Na2CrF4 [No. 14] was studied in r2SCAN+U, where its elastic constant (C46) equals 7.1 GPa. Within r2SCAN+rVV10, Ba2Sn3S8 [No. 12] is found to have an elastic constant (C44) of 19.3 GPa, an elastic constant (C55) of 27.4 GPa, an elastic constant (C66) of -0.3 GPa, an elastic constant (C15) of 0.1 GPa, an elastic constant (C25) of 2.7 GPa and an elastic constant (C35) of -0.1 GPa. Within r2SCAN+rVV10, Ga2TeSe2 [No. 9] is found to have an elastic constant (C46) of -0.2 GPa. Within r2SCAN meta-GGA, AuGaS2 [No. 166] is found to have an elastic constant (C11) of 108 GPa, an elastic constant (C12) of 40.6 GPa, an elastic constant (C13) of 51.1 GPa, an elastic constant (C33) of 326 GPa, an elastic constant (C44) of 9.3 GPa and an elastic constant (C14) of 9.3 GPa.